First-principles data

formula  system  functional  remark  migration energy at +2% biaxial strain in the (001) plane [eV]
monoclinic hafnium oxide  In_{i} diffusion, path: the lowest for long-range travel within one plane, charge +3  DFT (r2SCAN)  a rival form or path lies close; it may have changed its form; not checked against measurements  2.289